Crystal & Symmetry & System & Method & Remark & Result & measured \\
\hline
β-cobalt monoaluminide & - & - & r2SCAN meta-GGA & - & ρ 6.346 g/cc; average nearest-neighbor distance ⟨d$_{NN}$⟩ 2.444 Å; a-axis length 2.822 Å; mean distance between the cobalt site and the 8 closest atoms 2.444 Å & density 6.1 g/cm³, a = 2.863 Å (B2) \\
zinc-blende copper monochloride & F-43m & started as zinc blende & DFT (PBEsol) & - & ρ 4.427 g/cc; average nearest-neighbor distance ⟨d$_{NN}$⟩ 2.293 Å; a-axis length 5.296 Å; minimum Cu–neighbor distance d$_{min}$ 2.293 Å & density 4.14 g/cm³ (cubic, 298 K), a = 5.41 Å (cF8) \\
orthorhombic platinum monosilicide & - & -3.6% biaxial strain in the (001) plane & r2SCAN meta-GGA & - & a-axis length 5.419 Å; b-axis length 3.484 Å; unit cell dimension c 6.165 Å; ρ 12.74 g/cc; average nearest-neighbor distance ⟨d$_{NN}$⟩ 2.405 Å; shortest center-to-vertex distance in the Pt coordination polyhedron 2.405 Å & PtSi (oP8, Pnma): a = 5.93 Å (on the paper's own axes); unstrained PtSi (orthorhombic, Pnma): density 12.4 g/cm³ (298 K) \\
sodium monoxide & Pnma & +3% uniaxial strain along [100] & PBE+D3(BJ) & doubtful & orientationally averaged effective hole mass (harmonic average) 1.102 m_e & - \\
SiC & R-3m & - & DFT (PBEsol) & - & lowest zone-centre optic mode frequency (negative when imaginary) 190.2 cm⁻¹ & - \\
CuAlMo$_2$O$_8$ & P2 & - & DFT (PBE) & - & orientationally averaged effective hole mass (harmonic average) 1.616 m_e & - \\
Ti$_2$Al$_3$ & R-3m & - & EAM (force field) & - & B$_0$ 57 GPa & - \\
dipotassium telluride & Fm-3m & - & DFT (PBE) & - & a-axis length 8.240 Å; ρ 2.443 g/cc; average nearest-neighbor distance ⟨d$_{NN}$⟩ 3.568 Å; shortest center-to-vertex distance in the Te coordination polyhedron 3.568 Å; largest Te–ligand distance in the first coordination shell 3.568 Å & a = 8.152 Å (antifluorite), density 2.52 g/cm³ (fluorite, pycnometric) \\
In$_2$Al$_5$As$_5$Sb$_2$ & R3m & - & PET-OMat-S (machine-learned potential) & - & B$_0$ 56 GPa & - \\
CoAg$_3$Cu$_2$ & P4mm & - & DFT (PBE) & - & a-axis length 2.807 Å; unit cell dimension c 11.23 Å; ρ 9.562 g/cc; average nearest-neighbor distance ⟨d$_{NN}$⟩ 2.632 Å; shortest center-to-vertex distance in the Co coordination polyhedron 2.492 Å; largest Co–ligand distance in the first coordination shell 3.048 Å & - \\
titanium(IV) oxide & P4$_2$/nmc & - & HSE06 hybrid DFT & - & computed energy band gap 4.06 eV & TiO2 (TiO2(B)): band gap 3.0 eV (n-type) \\
VTaC2 & R-3m & - & DFT (PBE) & - & a-axis length 3.081 Å; unit cell dimension c 14.89 Å; ρ 10.41 g/cc; average nearest-neighbor distance ⟨d$_{NN}$⟩ 2.153 Å; shortest center-to-vertex distance in the Ta coordination polyhedron 2.202 Å; largest Ta–ligand distance in the first coordination shell 2.202 Å & - \\